We ran DFT-r2SCAN on LaPd5Al2 (I4/mmm) and found that its net magnetization is 0.0 Bohr magnetons per atom. When Rb2AgBiSe4 (Fddd) is calculated with r²SCAN+rVV10, the formation energy from the elements is -0.6 eV atom⁻¹. We ran r²SCAN+rVV10 on Rb4Ge12Si11 (Pm-3n) and found that its B0 is 56 GPa. We ran DFT-r2SCAN on Mo3Si5 (P4/mmm) and found that its net magnetization is 0.0 Bohr magnetons per atom.